r²SCAN+rVV10 gives TlTh$_{2}$Te$_{6}$ (#71) a ρ of 7.59 g/cm3, a decomposition energy ΔE$_{d}$ (compound minus competing phases) of -24 meV per atom, a cohesive energy (E$_{coh}$) of 4.44 eV per atom and a density of states at the Fermi level of 0.09 per eV per atom. r²SCAN gives BeB$_{2}$Se$_{4}$ (#7) a ρ of 4.78 g/cm3, a decomposition energy ΔE$_{d}$ (compound minus competing phases) of 61 meV per atom and a cohesive energy (E$_{coh}$) of 4.11 eV per atom. r²SCAN gives LiNi2Be (Fm-3m) a ρ of 5.93 g/cm3, a cohesive energy (E$_{coh}$) of 3.81 eV per atom and a density of states at the Fermi level of 0.372 per eV per atom. r²SCAN predicts that K$_{2}$ZnO$_{2}$ (#36) has a ρ of 2.32 g/cm3 and a cohesive energy (E$_{coh}$) of 3.15 eV per atom. Experimentally, K2ZnO2 (Ibam) has a density of 3.36 g/cm³ (single crystal, directly measured, not X-ray). r²SCAN predicts that Ca$_{2}$YAs$_{2}$ (#166) has a ρ of 3.30 g/cm3, a decomposition energy ΔE$_{d}$ (compound minus competing phases) of 106 meV per atom, a cohesive energy (E$_{coh}$) of 4.13 eV per atom and a density of states at the Fermi level of 0.24 per eV per atom. r²SCAN+rVV10 predicts that InAlS$_{3}$ (#36) has a ρ of 3.55 g/cm3, a decomposition energy ΔE$_{d}$ (compound minus competing phases) of 3 meV per atom and a cohesive energy (E$_{coh}$) of 4.14 eV per atom. r²SCAN+rVV10 predicts that K$_{2}$NaLuCl$_{6}$ (#225) has a ρ of 2.90 g/cm3, a decomposition energy ΔE$_{d}$ (compound minus competing phases) of 38 meV per atom and a cohesive energy (E$_{coh}$) of 3.95 eV per atom. r²SCAN gives LiCaN (#131) a ρ of 2.21 g/cm3, a decomposition energy ΔE$_{d}$ (compound minus competing phases) of 14 meV per atom and a cohesive energy (E$_{coh}$) of 3.58 eV per atom.